{"compound": "Al2SeS", "space_group": "R3m, #160", "system": "external pressure of 4.5 GPa", "method": "DFT (LDA)", "hole conductivity effective mass (directional harmonic mean) [m_e]": 0.378}
{"compound": "RbTlO", "space_group": "P4/nmm, #129", "method": "DFT-PBEsol", "hole conductivity effective mass (directional harmonic mean) [m_e]": 0.997}
{"compound": "Ge2CO6", "space_group": "C222, #21", "method": "r²SCAN+D3(BJ)", "remark": "doubtful", "hole conductivity effective mass (directional harmonic mean) [m_e]": 3.342}
{"compound": "Zr3Si3N8", "space_group": "R3, #146", "method": "mBJ", "hole conductivity effective mass (directional harmonic mean) [m_e]": 1.960}
{"compound": "NbOBrI", "system": "2D sheet, isotropic in-plane strain of +1.5%", "method": "DFT-PBE", "hole conductivity effective mass (directional harmonic mean) [m_e]": 2.670, "strain energy [meV/atom]": 3.292, "mean in-plane 2D stress (positive = tensile) [N/m]": 0.945}
{"compound": "germanium monosulfide", "system": "2D sheet, isotropic in-plane strain of +1.2%", "method": "DFT-PBEsol", "hole conductivity effective mass (directional harmonic mean) [m_e]": 0.226, "strain energy [meV/atom]": 2.001, "mean in-plane 2D stress (positive = tensile) [N/m]": 0.781}
{"compound": "thorium germanate", "space_group": "I4_1/a, #88", "method": "DFT-r2SCAN", "remark": "doubtful", "hole conductivity effective mass (directional harmonic mean) [m_e]": 1.679}
{"compound": "arsenopyrite iron sulfarsenide", "system": "(100)-plane biaxial strain: +2%", "method": "DFT-PBE", "remark": "doubtful", "hole conductivity effective mass (directional harmonic mean) [m_e]": 1.746}
{"compound": "ZnCdTe2", "space_group": "P3m1", "system": "-1.5% uniaxial strain along [11-20]", "method": "optB88-vdW", "hole conductivity effective mass (directional harmonic mean) [m_e]": 0.196}
{"compound": "zirconium dioxide", "space_group": "P4_2/nmc, #137", "system": "+1% [110] uniaxial strain", "method": "GLLB-SC", "remark": "doubtful", "hole conductivity effective mass (directional harmonic mean) [m_e]": 2.252}
{"compound": "KLuSeTe", "space_group": "Pmm2, #25", "method": "PW91", "remark": "doubtful", "hole conductivity effective mass (directional harmonic mean) [m_e]": 0.882}
{"compound": "Hf2N2O", "space_group": "C2/c, #15", "system": "(001)-plane biaxial strain: -3%", "method": "rSCAN", "remark": "doubtful", "hole conductivity effective mass (directional harmonic mean) [m_e]": 0.733}
{"compound": "Zr3Ge3N8", "space_group": "P-6, #174", "method": "DFT-r2SCAN", "hole conductivity effective mass (directional harmonic mean) [m_e]": 1.359}
{"compound": "AlGa3SbP3", "space_group": "R3m, #160", "system": "with the lattice vectors of AlGa3AsP3", "method": "DFT-r2SCAN", "hole conductivity effective mass (directional harmonic mean) [m_e]": 0.230}
{"compound": "magnesium metasilicate", "space_group": "R3c, #161", "method": "WC", "hole conductivity effective mass (directional harmonic mean) [m_e]": 1.786}
{"compound": "Be2Zn2SeSTe2", "space_group": "P3m1", "method": "DFT-PBEsol", "hole conductivity effective mass (directional harmonic mean) [m_e]": 0.296}
{"compound": "Na2Pb6BiSbO12", "space_group": "R-3, #148", "method": "DFT-PBE", "hole conductivity effective mass (directional harmonic mean) [m_e]": 1.151}
{"compound": "Na3LiBrCl3", "space_group": "Imm2", "method": "DFT-PBE", "remark": "doubtful", "hole conductivity effective mass (directional harmonic mean) [m_e]": 2.274}
{"compound": "alpha-Ga4GeO8", "system": "sheared by +6.75% between the [010] and [001] axes", "method": "DFT-PBEsol", "hole conductivity effective mass (directional harmonic mean) [m_e]": 2.920, "strain energy [meV/atom]": 13.02, "τ [GPa]": 5.584}
{"compound": "BaCaLuAsO6", "space_group": "P42/mmc", "method": "DFT-PBE", "remark": "doubtful", "hole conductivity effective mass (directional harmonic mean) [m_e]": 1.297}
{"compound": "GeSi4C5", "space_group": "P3m1", "system": "-0.5% biaxial strain in the (0001) plane", "method": "PBE+D3", "hole conductivity effective mass (directional harmonic mean) [m_e]": 0.571}
{"compound": "Al5P2As2Sb", "space_group": "R3m, #160", "method": "LAK", "hole conductivity effective mass (directional harmonic mean) [m_e]": 0.296}
{"compound": "cristobalite-like boron phosphate", "method": "DFT-PBEsol", "remark": "doubtful", "hole conductivity effective mass (directional harmonic mean) [m_e]": 3.679}
{"compound": "2H-MoTe2", "space_group": "P63/mmc", "method": "DFT (LDA)", "hole conductivity effective mass (directional harmonic mean) [m_e]": 1.528}